First-principles data

formula & space group & case & method & remark & substitution energy [eV] \\
\hline
tetragonal Ti$_2$V$_2$GeSi & #99 & tungsten atom occupying a vanadium lattice site (W$_{\mathrm{V}}$), substituted fraction x = 1/8 & optB86b-vdW & doubtful: it includes the strain energy of another functional's geometry & 0.52 \\
orthorhombic In$_5$GaP$_2$Sb$_4$ & #25 & cadmium atom occupying an indium lattice site (CdIn) (site 4 of 5), substituted fraction x = 1/10 & r2SCAN meta-GGA & - & 0.55 \\
orthorhombic Hf$_4$Zr$_3$Ti & #31 & tungsten atom occupying a zirconium lattice site (WZr) (site 1 of 2), substituted fraction x = 1/12 & HSE06 hybrid DFT & - & 1.40 \\
monoclinic TaAu$_4$ & #12 & titanium atom occupying a tantalum lattice site (TiTa), substituted fraction x = 1/6 & r2SCAN meta-GGA & doubtful: it includes the strain energy of another functional's geometry & -1.69 \\